We ran r²SCAN on Mg2AgAu2 in C2/m and found that its ΔEf is -0.39 eV atom⁻¹.

When Sc5SnS4 in I4/m is calculated with r²SCAN, the ΔEf is -1.76 eV atom⁻¹.

We ran r2SCAN+rVV10 on C4H4O4 in P21/c and found that its ΔEf is -0.71 eV atom⁻¹.

We ran r²SCAN on Sc2Zr4N3S3 in C2/c and found that its ΔEf is -1.95 eV atom⁻¹.

We ran r2SCAN+rVV10 on Sb2Se in P2/m and found that its ΔEf is -0.06 eV atom⁻¹.

We ran r2SCAN+rVV10 on La4Ni3Sb8 in I-42m and found that its ΔEf is -0.91 eV atom⁻¹.

When C15H12N2OS in P-1 is calculated with r2SCAN+rVV10, the ΔEf is -0.05 eV atom⁻¹.

We ran r2SCAN+rVV10 on C4H16ClI5N8S4 in P21/c and found that its ΔEf is -0.27 eV atom⁻¹.

When TlCrSeO6 in P312 is calculated with r²SCAN, the ΔEf is -1.18 eV atom⁻¹.

When Ta2Nb10RhAu3 in Pmmm is calculated with r²SCAN, the ΔEf is -0.17 eV atom⁻¹.

We ran r2SCAN+rVV10 on Ba3Ga2Se6 in C2/c and found that its ΔEf is -1.68 eV atom⁻¹.

We ran r2SCAN+U on tavorite-type lithium vanadium fluorophosphate and found that its ΔEf is -2.74 eV atom⁻¹.

When Cr3AlC2 in P63/mmc is calculated with r²SCAN, the ΔEf is -0.06 eV atom⁻¹.

We ran r²SCAN on ErAl3C3 in P63/mmc and found that its ΔEf is -0.47 eV atom⁻¹.

We ran r²SCAN on HfNb3Zn8 in P3m1 and found that its ΔEf is -0.23 eV atom⁻¹.

When V6IrGa in Pm-3 is calculated with r²SCAN, the ΔEf is -0.41 eV atom⁻¹.

When Fr2Hg3Po2 in C2/m is calculated with r2SCAN+rVV10, the ΔEf is -0.49 eV atom⁻¹.

We ran r2SCAN+rVV10 on TbSb2 (terbium diantimonide) in Cmce and found that its ΔEf is -0.91 eV atom⁻¹.

When La2Au3Si in Pmm2 is calculated with r²SCAN, the ΔEf is -0.89 eV atom⁻¹.

When VWCr in I4mm is calculated with r²SCAN, the ΔEf is 0.02 eV atom⁻¹.

We ran r²SCAN on Hf5Ru4Ir in P4/mmm and found that its ΔEf is -0.88 eV atom⁻¹.

When RbAs2Cl8 in C2/m is calculated with r2SCAN+rVV10, the ΔEf is -1.02 eV atom⁻¹.

We ran r2SCAN+rVV10 on Mn(SeO4)2 in C2/m and found that its ΔEf is -0.86 eV atom⁻¹.

We ran r2SCAN+U on Ca2ZnPuO6 in P21/c and found that its ΔEf is -2.76 eV atom⁻¹.